First-principles data

Formula, Symmetry, Case, Method, Result
Hf3Si4Ge7, "Cm, #8", -, PET-OMat-S (machine-learned potential), minimum optical phonon frequency ω_min at the Γ point (imaginary modes negative) -45.78 cm-1
Ge15Si, "Pm, #6", uniaxially strained by -4.5% along [010], GFN1-xTB (tight binding), V/N 23.7 Å^3/atom